{"formula": "Ca2ScN3", "sg": "Immm", "xc": "PBEsol", "shear modulus (Hill average) [GPa]": 58.56, "Young's modulus (Hill average) [GPa]": 151.4, "Poisson's ratio (Hill average)": 0.293, "longitudinal speed of sound in a polycrystal [km/s]": 7.605, "transverse speed of sound in a polycrystal [km/s]": 4.115, "elastic Debye temperature [K]": 576.0}